DFT results

crystal & symmetry & method & remark & ΔH$_f$ [eV per atom] & measured \\
\hline
WVRe$_2$Te$_8$ & Imm2, No. 44 & DFT (LDA) & doubtful: it includes the strain energy of another functional's geometry & 0.10 & - \\
InGa6Sb7 & R3 & DFT-PBEsol & - & -0.11 & - \\
SrCu$_2$F$_6$ & C2/m, No. 12 & DFT (r2SCAN) & - & -2.52 & - \\
InCuSb & F-43m, No. 216 & SevenNet-0 (machine-learned potential) & - & 0.03 & - \\
CdZn$_3$S$_3$Se & Pmm2, No. 25 & DFT (r2SCAN) & - & -0.89 & - \\
NiAs-type MgS & P6$_3$/mmc, No. 194 & MS1 & - & -1.53 & MgS (Fm-3m): formation enthalpy = -346 kJ/mol (298.15 K) \\
ScAuIn & P-62m, No. 189 & DFT (LDA) & doubtful: it includes the strain energy of another functional's geometry & -0.72 & - \\
ZnAl$_2$GeO$_6$ & R3, No. 146 & SevenNet-l3i5+D3(BJ) (machine-learned potential) & - & -2.35 & - \\
YC & F-43m & SOGGA11 & - & 0.32 & - \\
HfZrSnSe$_6$ & P3m1, No. 156 & PET-OMat-S (machine-learned potential) & - & -0.73 & - \\
MgBi$_2$O$_6$ & Cmmm, No. 65 & DFT (r2SCAN) & - & -1.37 & - \\
AuSn$_4$P$_2$ & C2/m, No. 12 & hybrid DFT (HSE06) & - & 0.02 & - \\